First-principles data

We ran RPA+ on r2SCAN's orbitals on diffusion of interstitial F in zinc-blende BAs (1- charge state) (remark: this method missed its lab check) and found that its migration energy barrier for 3D percolation is 0.89 eV.
When the (010) facet of orthorhombic SmAsS [Pnma] (SmAsS-terminated, with SmAsS beneath) is calculated with DFT (r2SCAN), the outward displacement of the outermost Sm atoms relative to the slab centre is -0.28 angstrom, the outward displacement of the outermost As atoms relative to the slab centre is 0.00 angstrom and the outward displacement of the outermost S atoms relative to the slab centre is 0.15 angstrom.
When the (110) surface of B2 NiSi [Pm-3m] (ending in NiSi over NiSi) is calculated with DFT (r2SCAN), the half the trace of the surface stress tensor (tensile positive) is 5.5 N/m.
When an interstitial Li atom (Li_i) in hexagonal LaHPo [P-6m2] (Δμ at the growth limit of lowest defect ΔHf) is calculated with r2SCAN with HSE06 band edges, the formation energy (charge +1, Fermi level at VBM) is -1.76 eV and the formation energy (charge 0, Fermi level at VBM) is 0.45 eV.